The Al_Hf-F_O associate in monoclinic hafnia was studied in HSE06, where its net spin moment at charge +1 equals 1 μ_B and its net spin moment at charge 0 equals 0 μ_B.